Calculated properties

Formula & Symmetry & System & experimental value & Method & Remark & Theoretical electronic band gap [eV] \\
\hline
CS$_2$ & R$\bar{3}$c, no. 167 & at 1 gigapascals & - & DD-r2SCANH & - & 5.05 \\
Mn3AlB4 & Pmmm & +2% biaxial strain in the (001) plane & - & GGA-PBEsol & - & 0.00 \\
TaNb6WC4 & P3m1 & -0.5% biaxial strain in the (0001) plane & - & r2SCAN+SOC & - & 0.00 \\
Pb$_4$CdS$_3$Se$_2$ & I4/mmm, no. 139 & - & - & HSE & - & 0.86 \\
Cl & Pbca, no. 61 & at 2 gigapascals & - & HSE06+D3 & - & 3.78 \\
C$_4$H$_{21}$NO$_6$ & P2$_1$/m, no. 11 & at 1 gigapascals & - & HSE06+D3(BJ) & - & 6.29 \\
SnZnGe2O6 & R3 & R3 order with 42% unlike pairs & - & GGA-PBEsol & - & 2.46 \\
Li$_2$HfF$_6$ & P$\bar{3}$1m, no. 162 & - & - & r²SCAN & - & 8.30 \\
USiS & P4/nmm, no. 129 & - & - & rVV10 & - & 0.00 \\
CBrN & P4/nmm & at 0.5 GPa & - & r2SCAN+SOC & - & 5.50 \\
C6N6O3 & P21/c & at 4 GPa & - & HSE06+D3(BJ) & - & 4.93 \\
GaAuTe$_2$ & R$\bar{3}$m, no. 166 & - & - & HSE & - & 0.00 \\
ordered InAs$_{0.4}$Sb$_{0.6}$ & R3m, no. 160 & lattice fixed to that of Ga$_5$As$_2$Sb$_3$ & unstrained InAs0.4Sb0.6 (alloy, F-43m): optical gap 0.1 eV (298 K, approximate composition of gap minimum; may be raised by Moss-Burstein shift, optical absorption) & r2SCAN+D3(BJ) & doubtful: the gap is so narrow that the bands may be crossed or inverted & 0.08 \\
CdGd$_3$O & R$\bar{3}$m, no. 166 & -3% [0001] uniaxial strain & - & HSE & - & 0.00 \\
InPd6Te & P4/mmm & +2% uniaxial strain along [110] & - & optB86b-vdW & - & 0.00 \\
RhNiP & P4/nmm, no. 129 & - & - & HSEsol & - & 0.00 \\
U$_3$RuRh$_2$Sn$_3$ & P$\bar{6}$, no. 174 & +1% (0001) biaxial strain & - & BEEF-vdW & - & 0.00 \\
C$_3$H$_4$I$_2$O$_2$ & P2$_1$/c, no. 14 & at 1.5 gigapascals & - & HSE06+D3 & - & 3.73 \\
WReS$_2$Te$_2$ & Cm, no. 8 & at 4 gigapascals & - & HISS & - & 0.00 \\
VMoWReSe$_8$ & Pmm2, no. 25 & - & - & HSE06+D3(BJ) & - & 0.00 \\
SrLaAg$_2$Si$_2$ & Pmma, no. 51 & lattice fixed to that of SrLaZn$_2$Si$_2$ & - & TM & - & 0.00 \\
Mn$_2$Sn & P$\bar{6}$2m, no. 189 & - & - & GGA-PBEsol & - & 0.00 \\
C18H10Cl2 & P-1 & - & - & HISS & - & 1.93 \\
Cu$_2$CdGeS$_4$ & Aem2, no. 39 & - & Cu2CdGeS4 (orthorhombic, Pmn21): band gap 2.05 eV & WC & - & 0.33 \\
FeCo$_3$ & Pm$\bar{3}$m, no. 221 & - & - & HSE & - & 0.00 \\
TiAu$_4$ & I4/m, no. 87 & +1% (001) biaxial strain & - & HSEsol & - & 0.00 \\
VTa$_5$C$_6$ & C2/m, no. 12 & - & - & BEEF-vdW & - & 0.00 \\
C$_{17}$H$_{13}$F$_3$O$_5$S & P$\bar{1}$, no. 2 & at 2 gigapascals & - & HSE06+D3(BJ) & doubtful: the cell isn't fully relaxed & 2.24 \\
Cs2KYBr6 & Fm-3m & - & - & GW (G0W0@HSE06) & - & 6.96 \\
KPbCoH$_6$ & Cm, no. 8 & - & - & HSE & - & 2.67 \\
CrGa$_{12}$ & Im$\bar{3}$, no. 204 & - & - & vdW-DF3-opt2 & - & 0.00 \\
double perovskite Sr$_2$AlNbO$_6$ & - & +1.2% [111] uniaxial strain & - & HSE & - & 4.56 \\